Simulation summary

According to r2SCAN ΔSCF on r2SCAN+rVV10 geometries, a C atom (in C7H19HfN2O; bonded to 3 H and N; 3.1 Å above the adsorbate-free surface's top heavy atom) of the adsorbed product of the step O-Hf(NEtMe)3* + MeOH → O-Hf(NEtMe)2(OMe)* + HNEtMe (earlier: Hf(NEtMe)4 binds at O-H and loses NEtMe as HNEtMe) on hydroxylated α-cristobalite SiO2(101) (single silanols, 4.9 OH/nm²) (coverage 0.61 per nm²) (remark: not checked against measurements; the product may have lower forms) has a binding-energy offset of the C 1s photoemission line from that of C bonded to one N and 3 H in Hf(NMeEt)4 gas of 0.36 eV, an initial-state component of the C 1s XPS chemical shift relative to carbon bonded to 3 H and N in gaseous tetrakis(ethylmethylamido)hafnium of 0.72 eV and a C 1s final-state shift vs. C bonded to 3 H and N in TEMAHf vapor of -0.36 eV.